First-principles data

Task: estimate the HSE06 result for HfSc5N5 (No. 12) (at 3 GPa).
Answer: DOS within ~0.4 eV of EF 0.226 states/eV per atom

Q: What does LDA give for Al6PtCu3Ru2 (No. 123)?
A: The DOS within ~0.4 eV of EF is 0.286 states/eV per atom.

Q: What does HSE06+D3(BJ) give for ReTiV2S8 (No. 25) (Pmm2 order with 0% unlike pairs)?
A: The DOS within ~0.4 eV of EF is 0.105 states/eV per atom, the near-EF spin polarization is 7.68 % and the maximum atom-resolved spin moment is 1.100 μ_B.

Task: estimate the PBEsol result for Pd2ZrMg (No. 123).
Answer: DOS within ~0.4 eV of EF 0.762 states/eV per atom